DFT results

With SevenNet-l3i5 (machine-learned potential), we obtain for perovskite TiFeO₃ ((100) biaxial strain, ε = +1%) (remark: not the ground state) an energy relative to the unstrained structure of 1.678 meV per atom and a ⟨σ∥⟩ (tension positive) of 2.566 GPa.
Calculations on Ge₂SeTe in Pmn2₁ with r2SCAN+rVV10 yield a mean atomic volume of 26.1 Å³/atom.
With SevenNet-l3i5 (machine-learned potential), we obtain for gold a B0 of 139 GPa. Experiment gives it a bulk modulus of 180 GPa (fcc).
With PET-MAD-S 1.6 (machine-learned potential), we obtain for NaLiCl2 in P4/mmm an arithmetic mean of the Voigt and Reuss shear moduli of 19.01 GPa, a Hill-averaged Young's modulus of 47.41 GPa, an elastic stiffness coefficient c11 of 55.11 GPa, an elastic stiffness coefficient c12 of 22.48 GPa, an elastic stiffness coefficient c13 of 15.71 GPa and an elastic stiffness coefficient c33 of 63.25 GPa.
Calculations on Ti₂SeS in Pmc2₁ with MACE-MPA-0 (machine-learned potential) yield a mean atomic volume of 16.4 Å³/atom.
With LDA, we obtain for Ti₂CS₂ in I4/mmm a mean atomic volume of 16.1 Å³/atom.
With PW91, we obtain for CoNi₂Si₆ in I4/mmm a ΔHf of -0.40 eV per atom.
Calculations on Pb₅S₃Te₂ in R3̄m ((0001) biaxial strain, ε = -1.6%) with PBEsol yield a strain along the (0001) plane normal of 1.766 %.